PBEsol+SOC gives a two-dimensional crystal of CoTeBr (space group Pmmn, orthorhombic) (2L) a mean density of states in a window of roughly ±0.2 eV centred on E$_F$ of 0.534 states/eV per atom and a largest local spin magnetic moment μ$_{spin}$ of 0.039 μB.